Calculated properties

Formula, Case, Functional, Remark, Result
V_O near the SiO2/relaxed Si0.25Ge0.75(001) interface, "0.1 Å into the Si0.25Ge0.75 from interface 1, total charge 0, reaction: Si-Si + H2 → Si-H + H-Si", RPBE + transition-state theory with a kT/h prefactor, one path at one site in one model; may include a change elsewhere in the stack; the reactants have a lower arrangement; not checked against measurements, "log10 kf (kf in s⁻¹, ZPE-corrected) at 125 °C -14.1; log10 kf (kf in s⁻¹, ZPE-corrected) at 400 °C -2.9"
an O vacancy near the interface of HfO2/SiO2 on Si(110), "0.4 Å into the amorphous SiO2 from interface 3, the second interface of SiO2 with HfO2, total charge 0, reaction: Si-Si + H2 → Si-H + H-Si", RPBE + transition-state theory with a kT/h prefactor, one path at one site in one model; the reactants have a lower arrangement; not checked against measurements, "log10 kf (kf in s⁻¹, ZPE-corrected) at 125 °C -12.4; log10 kf (kf in s⁻¹, ZPE-corrected) at 400 °C -1.8"
a Si dangling bond (backed by three Si) near the interface of HfO2 on Si(001), "0.7 Å into the Si from interface 2, the lower (001) face of Si against HfO2, total charge 0, reaction: Si-H + H′2 → Si-H′ + HH′", HISS + transition-state theory with a kT/h prefactor, one path at one site in one model; the same calculation in HSE06 missed its lab check, "log10 kf (kf in s⁻¹, ZPE-corrected) at 125 °C -9.7; log10 kf (kf in s⁻¹, ZPE-corrected) at 400 °C -0.2; base-10 logarithm of the reverse rate constant (s⁻¹) including zero-point energy at 125 °C -4.4; base-10 logarithm of the reverse rate constant (s⁻¹) including zero-point energy at 400 °C 2.9"
near-interface O vacancy in a-Al2O3/β-Ga2O3(-201), "1.4 Å into the amorphous Al2O3 from interface 1, total charge +2, reaction: H in the O vacancy + H on a nearby anion → the vacancy + H2", HISS + transition-state theory with a kT/h prefactor, one path at one site in one model; not checked against measurements, "log10 kf (kf in s⁻¹, ZPE-corrected) at 125 °C -1.7; log10 kf (kf in s⁻¹, ZPE-corrected) at 400 °C 4.5; base-10 logarithm of the reverse rate constant (s⁻¹) including zero-point energy at 125 °C 6.9; base-10 logarithm of the reverse rate constant (s⁻¹) including zero-point energy at 400 °C 9.6"